Formula & Space group & System & Functional & Surface energy σ [J/m²] \\
\hline
Na2InAlSn4 & Cc & (100) surface & r2SCAN+rVV10 & 0.70 \\